{"compound": "TaVO₄", "space_group": "Cmmm", "method": "PBE", "B0 [GPa]": 203}
{"compound": "C₇Sn", "space_group": "P3m1", "method": "GFN1-xTB (tight binding)", "remark": "doubtful: the cell is unstable against strain in DFT", "B0 [GPa]": 355}
{"compound": "In₃P₂Sb", "space_group": "P3m1", "method": "PBE+D4", "B0 [GPa]": 54}
{"compound": "rock-salt TaC", "space_group": "Fm-3m", "method": "PBEsol", "B0 [GPa]": 346, "lab value": "bulk modulus = 330 GPa (298 K, isothermal)"}
{"compound": "MgZnSSe", "space_group": "P3m1", "method": "PET-MAD-S 1.6 (machine-learned potential)", "B0 [GPa]": 59}
{"compound": "Cs₂Te", "space_group": "Fm3̄m", "method": "PET-OMat-S (machine-learned potential)", "B0 [GPa]": 10}
{"compound": "Ba2ZrSnO6", "space_group": "P4/mmm", "method": "LDA", "B0 [GPa]": 167}
{"compound": "BaPbH6", "space_group": "R-3m", "method": "PBEsol", "B0 [GPa]": 34}
{"compound": "AlAs", "space_group": "Pa-3", "method": "PBEsol", "B0 [GPa]": 72, "lab value": "AlAs (F-43m): bulk modulus = 78.1 GPa"}
{"compound": "ordered GaSe₀.₇₅S₀.₂₅", "space_group": "P3m1", "method": "MACE-MPA-0+D3(BJ) (machine-learned potential)", "B0 [GPa]": 37}
{"compound": "NaNi2", "space_group": "Fd-3m", "method": "PET-OMat-S (machine-learned potential)", "B0 [GPa]": 84}
{"compound": "BiGaNi₃", "space_group": "P6̄m2", "method": "MACE-MPA-0 (machine-learned potential)", "B0 [GPa]": 112}
{"compound": "TaSiC2", "space_group": "P63mc", "method": "SevenNet-l3i5 (machine-learned potential)", "B0 [GPa]": 199}
{"compound": "Sm-type Li", "method": "MEAM (force field)", "B0 [GPa]": 14, "lab value": "Li (phase not stated): bulk modulus = 12 GPa (single crystal, 195 K, single-crystal elastic constants)"}
{"compound": "CsCl-type RhTi", "method": "PET-MAD-S 1.6 (machine-learned potential)", "remark": "doubtful: the cell is unstable against strain in DFT", "B0 [GPa]": 163}
{"compound": "GaInY₂O₆", "space_group": "P6̄m2", "method": "SevenNet-0+D3(BJ) (machine-learned potential)", "B0 [GPa]": 156}
{"compound": "VC", "space_group": "Fm-3m", "system": "on the lattice of TaC", "method": "PBEsol", "B0 [GPa]": 110}
{"compound": "HfCu₄S₄", "space_group": "I4̄2m", "method": "PET-OMAD-S (machine-learned potential)", "B0 [GPa]": 85}
{"compound": "cubic SrHfO3", "space_group": "Pm-3m", "method": "PBEsol", "B0 [GPa]": 176}
{"compound": "InGaAlP3", "space_group": "P3m1", "system": "on the lattice of InGaAlAs3", "method": "PET-OMat-S (machine-learned potential)", "B0 [GPa]": 38}
{"compound": "Co₂PdSi₃", "space_group": "P4mm", "method": "SevenNet-l3i5 (machine-learned potential)", "remark": "doubtful: it relaxed to a cell whose proportions differ from the given one's by over 8%", "B0 [GPa]": 183}
{"compound": "GaAl₅N₆", "space_group": "P31m", "method": "PET-MAD-S 1.6 (machine-learned potential)", "B0 [GPa]": 193}
{"compound": "Nb₆TaC₇", "space_group": "P6̄m2", "method": "PET-MAD-S 1.6 (machine-learned potential)", "B0 [GPa]": 227}
{"compound": "RuSi", "space_group": "P213", "system": "on the lattice of CoSi", "method": "PBE", "B0 [GPa]": 522}